crystal, case, theory, remark, result
protonation of adsorbed acac by H2O2* to form Hacac* and OOH* on Ir(111), "Hacac: acetylacetone (enol), acac: acetylacetonate", harmonic transition-state theory on r2SCAN+rVV10//rev-vdW-DF2, the same calculation in rev-vdW-DF2 missed its lab check on barriers; a lower minimum than the products' lies just after the saddle, "log10 k_b (s⁻¹ per site, unit coverages) at 300 °C 13.1"
the reaction SiH2Cl2* → SiH2Cl* + Cl* on Sc/Si-terminated ScSi(010) (axes c < a < b), -, harmonic transition-state theory on optB88-vdW//rev-vdW-DF2, the same calculation in rev-vdW-DF2 missed its lab check on barriers; the program warned about an electronic state; it probably has a faster way to split; no saddle was found on the path, "log10 k_b (s⁻¹ per site, unit coverages) at 300 °C 5.6"
dissociation of adsorbed RuO4 into RuO3* and O* on Al-terminated RuAl(100), -, harmonic transition-state theory on RPBE//rev-vdW-DF2, "the barrier may be too low, as DFT didn't follow the whole path", "log10 k_b (s⁻¹ per site, unit coverages) at 300 °C 2.7; log10 γ at 300 °C, γ = reaction probability per gas-surface collision 0.0"
dissociation of adsorbed SiH3SiH into adsorbed SiH3 and adsorbed SiH on the Ru/Si-terminated (110) surface of CsCl-type RuSi, -, harmonic transition-state theory on optB88-vdW//rev-vdW-DF2, the same calculation in rev-vdW-DF2 missed its lab check on barriers, "log10 k_b (s⁻¹ per site, unit coverages) at 300 °C 7.9"
reaction Ti(CH3CH(CH3)O)4* → Ti(CH3CH(CH3)O)3(CH3C(CH3)O)* + H* on Al-terminated Al3Ti(110), -, harmonic transition-state theory on optB88-vdW//rev-vdW-DF2, the same calculation in rev-vdW-DF2 missed its lab check on barriers; a lower minimum than the products' lies just after the saddle, "log10 k_b (s⁻¹ per site, unit coverages) at 300 °C 3.2"
the reaction AlI2* + CoCl2* → AlClI2* + CoCl* on Al/Co-terminated CoAl(110), -, harmonic transition-state theory on RPBE//rev-vdW-DF2, "an adsorbate has partly split; the program warned about an electronic state; close to its periodic image, so may depend on the cell's size; only an estimate, as no saddle converged; further bonds break past the saddle", "log10 k_b (s⁻¹ per site, unit coverages) at 300 °C 4.4"
Langmuir–Hinshelwood step H2O* + O* → 2 OH* on the Si termination of TaSi2(10-12), -, harmonic transition-state theory on optB88-vdW//rev-vdW-DF2, the same calculation in rev-vdW-DF2 missed its lab check on barriers, "log10 k_b (s⁻¹ per site, unit coverages) at 300 °C 9.7"
dissociation of adsorbed Co(CH3N(CH3)CH2CHN(CH3)CH3)Cl2 into adsorbed CoCl2 and adsorbed CH3N(CH3)CH2CHN(CH3)CH3 on Co(0001), -, harmonic transition-state theory on RPBE//rev-vdW-DF2, a reactant or product has no intact minimum, "log10 k_b (s⁻¹ per site, unit coverages) at 300 °C 5.0"
Mo(NH2)(OH)* rearrangement to Mo(H2O)(NH)* over Mo/N-terminated β-Mo2N(001), -, harmonic transition-state theory on optB88-vdW//rev-vdW-DF2, the same calculation in rev-vdW-DF2 missed its lab check on barriers, log10 of the reverse rate constant in s⁻¹ at 300 °C 8.4
the reaction Ru(CH2C(CH)CH2)(CO)3* → Ru(CO)3* + CH2C(CH)CH2* on Ru(10-11), -, harmonic transition-state theory on RPBE//rev-vdW-DF2, "a ligand is bound by another atom than usual; only an estimate, as no saddle converged", "log10 k_b (s⁻¹ per site, unit coverages) at 300 °C 9.6"
SiH2I2* → SiH2I* + I* on the Si/Ti-terminated C54-TiSi2(131) surface (lattice parameters a < b < c), -, harmonic transition-state theory on rev-vdW-DF2, this method missed its lab check on barriers; it probably has a faster way to split, "log10 k_b (s⁻¹ per site, unit coverages) at 300 °C 1.9; log10 γ at 300 °C, γ = reaction probability per gas-surface collision 0.0"
SiH2Br2* dissociation to SiHBr2* + H* over the hexagonal MoSi2(10-11) surface with Si termination, -, harmonic transition-state theory on rev-vdW-DF2, this method missed its lab check on barriers; the surface itself rearranges; the saddle is mainly another motion than the bond's breaking; further bonds break past the saddle, "log10 k_b (s⁻¹ per site, unit coverages) at 300 °C 2.3"
H loss from Ta(NH)I3* to give TaNI3* and H* on the N-terminated (10-11) facet of epsilon-TaN, -, harmonic transition-state theory on r2SCAN+rVV10//rev-vdW-DF2, the same calculation in rev-vdW-DF2 missed its lab check on barriers; a reactant or product has no intact minimum; further bonds break past the saddle, "log10 k_b (s⁻¹ per site, unit coverages) at 300 °C -13.5"
the reaction MoOF* → MoF* + O* on Mo(110) precovered with 8.9 C per nm², 1.12 nm² cell, harmonic transition-state theory on r2SCAN+rVV10//rev-vdW-DF2, "the same calculation in rev-vdW-DF2 missed its lab check on clean surfaces' barriers; the surface itself rearranges; the layer rearranges into a higher form than its reference, and a lower one may exist; the layer has a lower arrangement that the search missed; may include a further rebuilding of the surface", "log10 k_b (s⁻¹ per site, unit coverages) at 300 °C 1.1"
dissociation of adsorbed CH3O into HCHO* and H* on Si-terminated NbSi2(10-12), -, harmonic transition-state theory on RPBE//rev-vdW-DF2, the surface itself rearranges, "log10 k_b (s⁻¹ per site, unit coverages) at 300 °C 3.5"
reaction CuI* + Al* → AlI* + Cu* on Cu(111), -, harmonic transition-state theory on optB88-vdW//rev-vdW-DF2, "the same calculation in rev-vdW-DF2 missed its lab check on barriers; close to its periodic image, so may depend on the cell's size", "log10 k_b (s⁻¹ per site, unit coverages) at 300 °C 11.3"